First-principles data

* Hf₃Si₂ (space group #127), (100)-oriented surface, film thickness 14.0 Å: PBEsol theoretical band gap 0.0 eV
* Nb₂WRuN₃ (space group #44), (100)-oriented surface, film thickness 4.2 Å: PBEsol surface energy 1.7 J/m²
* Mo₂SSe₃ (space group #8), two-dimensional structure, 2-layer: PBE+D3(BJ) (remark: doubtful) ionization potential 4.7 eV
* SnSiGe2 (space group P3m1), Sb substituting for Ge (site 1 of 6), 1 in 18: PBE lattice constant a 4.209 Å, lattice constant c 20.57 Å, mean distance from the doped site to its 4 nearest neighbours 2.747 Å, change in volume per atom 1.758 %
* In₆PSb₅ (space group #164): PET-OMAD-S (machine-learned potential) elastic constant C44 31.56 GPa, Poisson's ratio (Hill average) 0.360, longitudinal speed of sound in a polycrystal 3.317 km/s, transverse speed of sound in a polycrystal 1.550 km/s, elastic Debye temperature 175.0 K
* Au3Bi (space group Pmmn), (001) surface, 12.3 Å film: PBE (remark: doubtful) density of states within about 0.2 eV of the Fermi level 0.369 states/eV per atom
* BiSi₂NbO₈ (space group #119), (100)-oriented surface, film thickness 6.9 Å: PBE surface energy 0.4 J/m²
* Hf7ZrC8 (space group P4/mmm), S substituting for C (site 1 of 4), 6.25% S: LDA density of states within about 0.4 eV of the Fermi level 0.172 states/eV per atom
* TiSnS₂Se₂ (space group #10), two-dimensional structure, 2-layer: PBE+D3(BJ) density of states within about 0.2 eV of the Fermi level 0.231 states/eV per atom
* In₂S₃ (space group #167): PBEsol theoretical band gap 0.5 eV [experimental value: In2S3 (β, I41/amd): band gap = 2.0 eV (direct)]
* K4AgAuAs2 (space group C2/m): LDA theoretical band gap 1.0 eV
* MoP (space group P-6m2), (11-20) surface, 11.3 Å film: LDA density of states within about 0.2 eV of the Fermi level 0.756 states/eV per atom
* wurtzite InN, carbon-for-nitrogen substitution, substituted fraction x = 1/18: PBEsol (remark: doubtful) net spin moment of the cell 0.064 μB, largest spin moment on one atom 0.014 μB
* GaAlN₂ (space group #156), neutral missing aluminum atom, 36-atom cell, μi = μi(pure element): PBE (remark: doubtful: it includes the strain energy of another functional's geometry) defect formation energy 9.2 eV
* CsRb3Cl4 (space group Im-3m): vdW-DF-cx transverse speed of sound in a polycrystal 1.980 km/s, elastic Debye temperature 210.7 K
* Ge₂Si₅C (space group #82), (100)-oriented surface, film thickness 7.9 Å: PBE mean distance to the nearest neighbour 2.138 Å, distance between the film's outermost nuclei 6.481 Å, shortest distance between two atoms 1.932 Å
* TaW (space group Cmmm), (010) surface, 11.4 Å film: PBEsol density of states within about 0.2 eV of the Fermi level 0.777 states/eV per atom
* TaNO (space group #12), (100)-oriented surface, film thickness 6.2 Å: PET-OMat-S (machine-learned potential) surface energy 0.8 J/m²
* L10 PtPd, neutral palladium antisite on the platinum site, -0.5% biaxial strain in the (001) plane, 32-atom supercell: PBEsol (remark: doubtful) density of states within about 0.4 eV of the Fermi level 1.505 states/eV per atom
* RbZn₄As₃ (space group #123), oxygen-for-arsenic substitution (8-fold site), substituted fraction x = 1/12: PBEsol (remark: doubtful) substitution energy -1.1 eV
* Hf₃ZrO₈ (space group #10), neutral missing hafnium atom (site 1 of 2), 24-atom cell, μi = μi(pure element): PBEsol defect formation energy 17.7 eV
* L12 Fe₃Pt (space group #221), lead-for-platinum substitution, substituted fraction x = 1/8: PBEsol (remark: doubtful) spin polarisation near the Fermi level -40.75 %
* NbW₂Mo₂ (space group #107), neutral missing tungsten atom (14-fold site), 25-atom host supercell: r2SCAN density of states within about 0.4 eV of the Fermi level 0.577 states/eV per atom
* In₅PAs₄ (space group #8), tellurium-for-arsenic substitution (site 1 of 4), substituted fraction x = 1/12: PBEsol (remark: doubtful) substitution energy 0.3 eV